Computed values

HSE06 gives Sb on Te's site in rhombohedral Bi2Te3 [R-3m] (on the 6c site with 3 Bi + 2 Te neighbours at a mean 3.36 Å) a Sb–Te nearest-neighbour bond length for charge +1 of 2.81 Å and a displacement of Sb from the lattice site in charge state +1 of 0.59 Å.